First-principles data

1. polar orthorhombic Hf0.5Zr0.5O2 (space group 29) with cation-site Mn at 3.12% and compensating O vacancies on 1.56% of the O sublattice, stress-free, one quasi-random Zr16Hf15MnO63 cell, lowest unconstrained path found for polarization reversal in 32 formula units: HSE06 on r2SCAN+rVV10 geometries (remark: not checked against measurements) switching barrier Eb 44.8 meV per formula unit
2. wurtzite Al0.67Sc0.33N with La on 16.7% of the cation sites, (0001) film at +3% biaxial strain, one quasi-random Al24Sc16La8N48 cell, lowest unconstrained path found for polarization reversal in 48 formula units: r2SCAN+rVV10 (remark: not checked against measurements) switching barrier Eb 23.5 meV per formula unit